First-principles data

We ran hybrid DFT (HSE06) on a Cd dopant on a Si site in alpha-quartz SiO2 (space group P3221, trigonal) (charge -1, spin 1/2, about C1 symmetry, nucleus: O with 2 Si at 1.60 to 1.62 Å, 2.55 Å from the atom with the most spin) and found that its a_iso(¹⁷O) is -3.97 MHz, its ¹⁷O anisotropic HFCC A_aniso (A∥ = A_iso + 2A_aniso) is -10.3 MHz, its ¹⁷O quadrupole coupling constant is -5.24 MHz, its η_EFG is 0.42, its spin density integrated over the atom's Voronoi cell is 0.053 electrons and its spin-up minus spin-down s occupation in the atom's PAW sphere is 0.001 electrons.
When an Ir dopant on a Zn site in ZnO (charge +2, spin 1/2, about Cs symmetry, nucleus: O with 4 Zn at 1.93 to 1.98 Å, 4.87 Å from the atom with the most spin, mean of 2 alike) is calculated with PBEsol on HSE06 geometries (remark: sensitive to the k-mesh), the a_iso(¹⁷O) is -1.66 MHz, the ¹⁷O anisotropic HFCC A_aniso (A∥ = A_iso + 2A_aniso) is -0.53 MHz, the ¹⁷O quadrupole coupling constant is -0.51 MHz and the spin density integrated over the atom's Voronoi cell is 0.003 electrons.